Calculated properties

- bare Pd(111), surface Pd atom (bonded to 9 Pd, and to Si of the adsorbate; 0.1 Å above the adsorbate-free surface's top heavy atom; Pd-Pd 2.70 to 2.85 Å, Pd-adsorbate Si 2.25 Å) beside reacted SiH2Cl2 (split into Cl2Si (on Pd) and 2 × H (on Pd)), coverage 0.95 per nm²: r²SCAN on r²SCAN+rVV10 geometries (remark: other products may be lower) Bader effective charge of palladium in the ground state -0.36 e, Bader atomic charge q(Pd) in the core-hole final state, hole charge counted -0.09 e